At the HSE06 level, ordered GaSb0.5As0.5 (No. 33) shows a calculated least direct gap of 1.07 eV. In the lab, GaSb0.5As0.5 (alloy, F-43m) shows a band gap of 0.81 eV.
At the r²SCAN level, YBi2OsO7 (Amm2) shows a largest atomic moment of 1.09 μB, a magnetisation of 0.00 T and a lead of parallel spins over the best other order of -194 meV per magnetic atom.
At the r2SCAN+rVV10 level, Hf2SnO6 (No. 164) shows a calculated least direct gap of 2.82 eV.
According to r2SCAN+rVV10, LaNbS3 (Pnma) has a largest atomic moment of 0.82 μB, a magnetisation of 0.00 T and a lead of parallel spins over the best other order of -57 meV per magnetic atom.
At the a learned potential, on a structure that the potential relaxed and DFT didn't level, Hf2GeO2 (No. 38) shows a volume by a learned potential, on a structure that it relaxed and DFT didn't of 13.89 Å³ per atom, a formation energy by a learned potential, on a structure that it relaxed and DFT didn't of -2.447 eV per atom and an energy above rivals by a learned potential, on a structure that it relaxed and DFT didn't of 191 meV per atom.
At the r²SCAN level, Sc2Ge (No. 51) shows a volume of 20.8 Å³/atom.
At the r²SCAN level, TiGa3Si2 (No. 182) shows a density of 5.67 g/cm³, an energy above competing phases of 241 meV/atom, a cohesive energy of 3.79 eV/atom and a states at Fermi level of 0.22 per eV per atom.
According to r²SCAN, Ti5W3In2 (No. 166) has a net magnetic moment of 0.00 μB/atom.